{"compound": "rutile-phase GeO2(110), bare", "system": "recoil ejection of Ge from the surface, kick along the outward normal to the Ge atom, which has 5 Ge-O bonds to the surface and lies 1.48 Å below the highest atom, 1.07 nm² cell at 0 K, one trajectory after a recoil of 15.68 eV", "method": "r2SCAN molecular dynamics", "Ge height change z(77.42 fs) − z(0) [Å]": 3.55, "Ge height change z(95.42 fs) − z(0) [Å]": 4.02, "Ge height change z(116.42 fs) − z(0) [Å]": 4.51}